| Formula | Symmetry | Case | experiment | Theory | Result |
|---|---|---|---|---|---|
| ordered PbS0.25Se0.5Te0.25 | R3m, rhombohedral | (11-20)-plane biaxial strain: +3%, cell clamped out of plane | - | PBEsol | calculated smallest direct gap 0.670 eV |
| IrNaSSe | R3m, rhombohedral | - | - | HSE06 | calculated smallest direct gap 1.473 eV |
| NaCaLaBr6 | P3 | - | - | vdW-DF | calculated smallest direct gap 2.809 eV |
| ZnTe | F-43m | +0.5% uniaxial strain along [111] | unstrained ZnTe (cubic, F-43m): band gap 2.2 eV (298 K) | HSE06 | calculated smallest direct gap 2.221 eV |
| germanium carbide (GeC) | P42/mnm, tetragonal | - | - | GFN1-xTB (tight binding) | calculated smallest direct gap 2.991 eV |
| Zn2Ba2PSbF2 | P4mm, tetragonal | - | - | HSE06 | calculated smallest direct gap 0.592 eV; hole mass (harmonic mean over directions) 0.345 m_e |
| Zn2MgN2 | P-3m1, trigonal | (0001) biaxial strain, ε = -1% | - | sX-LDA | calculated smallest direct gap 1.211 eV |
| CdAg2SiSeTe3 | Cm, monoclinic | (100) biaxial strain, ε = -1.2% | - | HSE06 | calculated smallest direct gap 1.179 eV; energy relative to the unstrained cell 2.098 meV/atom; mean in-plane stress, positive in tension -0.925 GPa |